Q: What does transition-state theory on rev-vdW-DF2//r2SCAN+rVV10 give for 1,2-ethanedithiol adsorbed on bare TiN(100) (1.16 nm² cell, gas at 10 Pa) (remark: not checked against measurements; its electronic state is in doubt)?
A: The log10 of the equilibrium fractional coverage by the intact molecule at 250 °C, ignoring reactions is -3.3.

Q: What does transition-state theory on r2SCAN+rVV10 give for tetrakis(dimethylamido)hafnium adsorbed on a full inhibitor layer of trichloro(propyl)silane (bound by Si(nPr)Cl3 + H* → SiC3H7Cl2* + HCl; 2.5 per nm²) on amorphous HfO2 with 6.7 OH per 100 Å² of surface (10 Pa gas pressure, 1.19 nm² cell) (remark: not checked against measurements; one patch of a glass that a learned potential made; with estimated vibrations)?
A: The log10 of the equilibrium fractional coverage by the intact molecule at 250 °C, ignoring reactions is -7.4.

Task: estimate the transition-state theory on rev-vdW-DF2//r2SCAN+rVV10 result for acetic acid adsorbed on a-Si3N4 with 4.3 NH2/nm² and 4.3 NH/nm² (10 Pa gas pressure, 1.16 nm² cell) (remark: not checked against measurements; one patch of a glass that a learned potential made; the slab has a lower form).
Answer: log10 of the equilibrium fractional coverage by the intact molecule at 250 °C, ignoring reactions -5.4

Task: estimate the transition-state theory on r2SCAN+rVV10 result for MoO2Cl2 adsorbed on a full inhibitor layer of ethanol (bound by EtOH → C2H5O* + H*; 5.1 per nm²) on clean C54-TiSi2(001) surface (10 Pa gas pressure, 1.57 nm² cell) (remark: not checked against measurements; it binds more strongly between the inhibitors; rates may be too high at low temperature; the slab has a lower form; with estimated vibrations).
Answer: log10 of the equilibrium fractional coverage by the intact molecule at 400 °C, ignoring reactions -9.2

Q: What does transition-state theory on r2SCAN+rVV10 give for trimethylgallium adsorbed on a full inhibitor layer of aniline (bound by aniline + OH* → C6H6N* + H2O; 4.5 per nm²), less one molecule per cell, on amorphous Al2O3 with 7.2 OH per 100 Å² of surface (10 Pa gas pressure, 1.11 nm² cell) (remark: not checked against measurements; one patch of a glass that a learned potential made; the slab has a lower form; with estimated vibrations)?
A: The log10 of the equilibrium fractional coverage by the intact molecule at 250 °C, ignoring reactions is -3.8.

Task: estimate the transition-state theory on optB88-vdW//r2SCAN+rVV10 result for (cyclopentadienyl)trimethoxohafnium adsorbed on a full inhibitor layer of acetic acid (bound by AcOH + OH* → C2H3O2* + H2O; 3.4 per nm²), less one molecule per cell, on amorphous SiO2 with 4.1 OH per 100 Å² of surface (10 Pa gas pressure, 1.45 nm² cell) (remark: not checked against measurements; one patch of a glass that a learned potential made; the slab has a lower form; with estimated vibrations).
Answer: log10 of the equilibrium fractional coverage by the intact molecule at 250 °C, ignoring reactions -5.9

Task: estimate the transition-state theory on optB88-vdW//r2SCAN+rVV10 result for BCl3 adsorbed on H-terminated Si(100)-(2×1), one H per surface dimer atom (10 Pa gas pressure, 1.18 nm² cell) (remark: not checked against measurements).
Answer: log10 of the equilibrium fractional coverage by the intact molecule at 250 °C, ignoring reactions -8.6

Q: What does transition-state theory on rev-vdW-DF2//r2SCAN+rVV10 give for tetrakis(dimethylamido)hafnium adsorbed on amorphous Ta2O5 with 4.7 OH per 100 Å² of surface (10 Pa gas pressure, 1.27 nm² cell) (remark: not checked against measurements; one patch of a glass that a learned potential made; the slab has a lower form)?
A: The log10 of the equilibrium fractional coverage by the intact molecule at 250 °C, ignoring reactions is -2.6.